Calculated properties

[DFT-r2SCAN] tetragonal HfNiRu2B (P4/mmm): site moments (Hf) = -0.07 μB, site moments (Ni) = 0.38 μB, site moments (Ru) = 0.31 μB